DFT results

Cl dopant at the O site of amorphous Ga-Zn-O with cation ratio Ga:Zn = 1:5, averaged over sites by HSE (remark: a learned potential made the glass; not checked against measurements) => incorporation energy of ½Cl2 into the O vacancy (initial charge 0, final charge +1, Fermi energy at the CBM, negative if exothermic) -1.78 eV, incorporation energy of ½Cl2 into the O vacancy (initial charge +2, final charge +1, Fermi energy at the CBM, negative if exothermic) -2.75 eV